First-principles data

Formula; Symmetry; Theory; Result
Br6Cs2MoNa; Fm-3m, #225; an independent-particle absorption spectrum (r2SCAN+U+rVV10); limiting solar efficiency of a film 30 nm thick 0.1 %
chalcostibite CuSbS2; Pnma; an independent-particle absorption spectrum (r2SCAN+rVV10, shifted to HSE06's gap); "limiting solar efficiency of a film 30 nm thick 12.6 %; calculated height of the onset of absorption above the band gap 0.11 eV; birefringence at 589 nm 0.211; refractive index at 589 nm 4.05"
YAgTe2; P-421m; an independent-particle absorption spectrum (r2SCAN+rVV10, shifted to HSE06's gap); "limiting solar efficiency of a film 30 nm thick 7.46 %; calculated height of the onset of absorption above the band gap 0.50 eV; birefringence at 589 nm 0.081; refractive index at 589 nm 3.71"
InAlN2; Pna21; an independent-particle absorption spectrum (r2SCAN+rVV10, shifted to HSE06's gap); "limiting solar efficiency of a film 30 nm thick 1.9 %; calculated height of the onset of absorption above the band gap 0.02 eV; birefringence at 589 nm 0.067; refractive index at 589 nm 2.36"
MgHgTe2; I-42d; an independent-particle absorption spectrum (r2SCAN+rVV10, shifted to HSE06's gap); "limiting solar efficiency of a film 30 nm thick 10.13 %; calculated height of the onset of absorption above the band gap 0.04 eV; birefringence at 589 nm 0.032; refractive index at 589 nm 3.19"
BaFPZn; P4/nmm, #129; an independent-particle absorption spectrum (r2SCAN+rVV10, shifted to HSE06's gap); "limiting solar efficiency of a film 30 nm thick 1.11 %; calculated height of the onset of absorption above the band gap 1.41 eV; birefringence at 589 nm 0.366; refractive index at 589 nm 2.80"